Computed values

According to HSE06 on r2SCAN geometries, an O atom (bonded to 3 Ga; 3.70 Å from the defect) at interstitial H (charge +1; as a hydroxyl; nearest metals Ga at 2.4 Å, Ga at 2.4 Å, Ga at 2.6 Å, Zn at 2.7 Å and Zn at 3.1 Å) in amorphous ternary oxide containing gallium and zinc in a mole ratio of 5 to 1 (remark: such values missed their lab check; a learned potential made the glass; the sign means little, as η is near 1) has a NQCC C_Q for ¹⁷O of 3.71 MHz.